DFT results

When AuVNb in Cmmm is calculated with HSE06, the longitudinal speed of sound in a polycrystal is 4.885 km/s, the transverse speed of sound in a polycrystal is 2.383 km/s and the elastic Debye temperature is 316.4 K.
We ran r2SCAN on a neutral Bi-on-Pt antisite defect (site 4 of 4) in BiSn$_{2}$Pt$_{9}$ in P4/mmm (24-atom cell, from the pure elements) and found that its defect formation energy is 2.18 eV.
When CuCo$_{5}$Ni$_{5}$ in Cm is calculated with MACE-MPA-0 (machine-learned potential), the energy of formation is 0.03 eV per atom.
We ran rVV10 on Sb incorporated on the Se sublattice (site 1 of 4) in W$_{3}$TaS$_{4}$Se$_{4}$ in Cm (12.5% Sb) and found that its density of states within about 0.4 eV of the Fermi level is 0.293 states/eV per atom.
When a neutral Cu-on-Ge antisite defect (site 1 of 3) in AlCu$_{3}$Ca$_{2}$Ge$_{4}$ in P$\bar{4}$m2 (30-atom cell, from the pure elements) is calculated with PBEsol, the defect formation energy is 0.50 eV.
When the (001) facet of Li$_{4}$SeO$_{5}$ in C2/c (7.8 Å film) is calculated with LDA (remark: doubtful: it includes the strain energy of another functional's geometry), the surface energy is 0.90 J/m².
When Bi incorporated on the Si sublattice in CsCl-type iron monosilicide (1 in 16) is calculated with HSE06, the density of states within about 0.4 eV of the Fermi level is 0.164 states/eV per atom.
We ran PET-MAD-S 1.6 (machine-learned potential) on RuOs3Te4Se4 in C2/m and found that its transverse speed of sound in a polycrystal is 2.871 km/s and its elastic Debye temperature is 341.2 K.
We ran BEEF-vdW on the (110) facet of Al$_{4}$Ir$_{5}$Hf in P4/mmm (8.4 Å film) and found that its work function is 4.98 eV.
We ran PBEsol on a neutral interstitial N atom in RhZr$_{6}$As$_{2}$ in P31m (27-atom cell) and found that its density of states within about 0.4 eV of the Fermi level is 0.676 states/eV per atom.
We ran evGW0@r2SCAN on Re substituting for Mn in K2MnCl4Br2 in I4/mmm (1 in 4) and found that its computed gap between filled and empty levels is 2.648 eV.
When a neutral Ge-on-Ga antisite defect (4-fold site) in Ga$_{3}$Zn$_{4}$Sr$_{2}$Ge in C222 (30-atom cell) is calculated with HSE06, the density of states within about 0.4 eV of the Fermi level is 0.292 states/eV per atom.